DFT results

Formula	Symmetry	Case	Method	Remark	Result
Ag adatom on monolayer WS2, biaxial tensile strain ε = 3%, single-adatom limit	-	-	HSE06//r2SCAN+rVV10	the same calculation in r2SCAN+rVV10 missed its lab check on barriers	hopping diffusion barrier in the easiest direction 0.045 eV
InP	-	Ta_In defect, global-minimum configuration found for each charge state	r²SCAN	-	relaxation volume (charge +1, Fermi level at the valence band top) -3.1 Å³; relaxation volume (charge +1, Fermi level at the conduction band bottom) 10.6 Å³; slope of the formation energy with tensile biaxial strain in the (001) plane (charge +1, Fermi level at the valence band top, minimum over orientations) 8 meV/%; slope of the formation energy with tensile biaxial strain in the (001) plane (charge +1, Fermi level at the valence band top, maximum over orientations) 20 meV/%; slope of the formation energy with tensile strain under uniaxial stress along [110] (charge +1, Fermi level at the valence band top, minimum over orientations) 4 meV/%; slope of the formation energy with tensile strain under uniaxial stress along [110] (charge +1, Fermi level at the valence band top, maximum over orientations) 10 meV/%
4H-SiC	-	substitutional Mg impurity at the Si site adjacent to a substitutional vanadium impurity at the Si site, 4H polytype, charge 0, spin 1/2, on the hexagonal site of Si and the quasi-cubic site of Si, about C1 symmetry, nucleus: C with 4 Si at 1.88 to 1.90 Å, 2.89 Å from the atom with the most spin	HSE	-	isotropic ¹³C hyperfine coupling a 12.6 MHz; axial ¹³C hyperfine coupling b (A∥ = a + 2b) 9.40 MHz; net spin on the atom (in its Voronoi cell) 0.082 electrons; net s spin on the atom (in its PAW sphere) 0.003 electrons; net p spin on the atom (in its PAW sphere) 0.051 electrons
transition state of the gas-phase protolysis Ti(N(CH3)2)3Cp + HCOOH → Ti(N(CH3)2)2(HCOO)Cp + HN(CH3)2	-	reaction step 1 of 2 on the singlet potential energy surface	ωB97X-D3(BJ)	-	Ti-N distance (bond that the reaction breaks) 2.05 Å; Ti-N Mayer bond order (bond that the reaction breaks) 0.71; H-O distance (bond that the reaction breaks) 1.15 Å; H-O Mayer bond order (bond that the reaction breaks) 0.65; Ti-O distance (bond that the reaction forms) 3.69 Å; Ti-O Mayer bond order (bond that the reaction forms) 0.03
the reaction HI* → H* + I* on Mo(110) precovered with 1.7 C6H6 per nm²	-	1.75 nm² cell	r2SCAN+rVV10//rev-vdW-DF2	not checked against measurements	reaction energy (each species adsorbed separately) -2.75 eV
amorphous In-Ga-Zn oxide (In:Ga:Zn = 2:1:1)	-	O atom (bonded to 1 In, 1 Ga and 1 Zn; to 1 In, 1 Ga and 2 Zn without the defect; 2.56 Å from the defect) at interstitial H (charge -1; as H on metal; nearest metals In at 1.8 Å, In at 1.9 Å, Zn at 2.7 Å, Zn at 3.0 Å and In at 3.2 Å)	HSE06 on r2SCAN geometries	such values missed their lab check; a learned potential made the glass; usually not the lowest form at this charge	quadrupole coupling C_Q of ¹⁷O 5.42 MHz
alpha-Al2O3	R-3c	C on Al's site next to La on Al's site, in its lowest form at each charge	DD-r2SCAN	its two charges lie on unlike sites or axes; not checked against measurements	transition level above valence band (+1/0) 5.40 eV; pressure coefficient of the transition level's height above the valence band (+1/0) 0 meV/GPa; pressure coefficient of the transition level's depth below the conduction band (+1/0) 50 meV/GPa
atomic O on the Co/Si-terminated CoSi(100) surface	-	the most weakly bound atom of an adsorbed layer of 10.3 O atoms/nm² (8 per cell), with the others left on the surface, most stable site	rev-vdW-DF2	metastable, as a structure with a displaced host atom lies lower	vibrational frequency of O in the fixed host (lowest of three modes) 323 cm⁻¹; vibrational frequency of O in the fixed host (middle of three modes) 580 cm⁻¹; vibrational frequency of O in the fixed host (highest of three modes) 724 cm⁻¹
amorphous In-Zn mixed oxide with a molar In-to-Zn ratio of 1:1	-	In atom (bonded to 5 O; 3.71 Å from the defect) at interstitial H (charge -1; as H on metal; nearest metals In at 1.8 Å, In at 1.9 Å, Zn at 2.9 Å, Zn at 3.0 Å and Zn at 3.2 Å)	LAK on r2SCAN geometries	such values missed their lab check, which had only other elements; a learned potential made the glass; usually not the lowest form at this charge	quadrupole coupling C_Q of ¹¹⁵In 130 MHz
O vacancy near the interface of SiO2 on Si-strained Si0.75Ge0.25(110)	-	site in the amorphous SiO2 film, 3.4 Å off interface 2, CN = 2 (Si)	HSE	one site in one model; one charge is only metastable; its rebonding leaves an atom further out short of a bond; this method missed its lab check; includes rebonding	mass-weighted displacement ΔQ between the charge states (+2/0) 14.5 amu^½ Å
gaseous YCl3(PMe3)	-	name: trichloro(trimethylphosphine)yttrium	ωB97M-V//ωB97X-D3(BJ)	-	root-mean-square radius of the orbital emptied by vertical ionization 2.2 Å
tetragonal BaTiO3	-	Pb_Ti defect, dopant-favourable growth limit, (Δμ_Pb, Δμ_Ti) = (-1.39, -8.87) eV with respect to the elements	r2SCAN with HSE06 band edges	the perfect host is probably unstable at 0 K; not checked against measurements	formation energy with Fermi level at valence band top (charge 0) 0.32 eV; formation energy with Fermi level at valence band top (charge -1) 3.19 eV; formation energy with Fermi level at valence band top (charge -2) 5.62 eV; formation energy with Fermi level in mid gap 0.32 eV
A-La2O3	-	C_O defect, charge 0, spin 1, on the O site with 6 La at a mean 2.73 Å, about C2h symmetry, nucleus: O with 4 La at 2.36 to 2.43 Å, 4.6 Å from the atom with the most spin, mean of 4 alike	r2SCAN on HSE06 geometries	in a test radical the isotropic part was over 25% off the all-electron value	isotropic ¹⁷O hyperfine coupling a -0.54 MHz; axial ¹⁷O hyperfine coupling b (A∥ = a + 2b) -0.29 MHz
MgZnO2, Pmc2₁ phase, with 12.5% of Mg replaced by Ga (2.6 × 10^21 cm^-3)	-	atomically ordered alloy, neutral dopants on a regular lattice, r2SCAN cell of the dopant-free crystal, SOC off	r²SCAN	the same calculation in HSE06 missed its lab check	Fermi level above the valence band edge 3.990 eV; rise of the absorption edge 1.359 eV; optical effective mass of the electrons 0.607 m_e; unscreened plasma energy 2.45 eV
vacant oxygen site near the boundary between amorphous Al2O3 and the (-201) face of β-phase Ga2O3	-	site in the amorphous Al2O3 film, 1.4 Å off interface 1, CN = 3 (Al)	HSE	one site in one model; this method missed its lab check	isotropic Al-27 hyperfine coupling of the atom with the most spin (charge state +1) 472.4 MHz
aqueous reaction [La(C3H2O4)(H2O)8]+ + C3H2O42- ⇄ [La(C3H2O4)2(H2O)7]- + H2O	-	ligand, in any protonation state: malonate	ωB97M-V/SMD//B3LYP-D4 with no outer waters	this method missed its lab check; the method's mean absolute error on like measurements is 9.3 log units	log10 of the binding constant at 25 °C 7.6; standard Gibbs energy of reaction at 25 °C -43.3 kJ/mol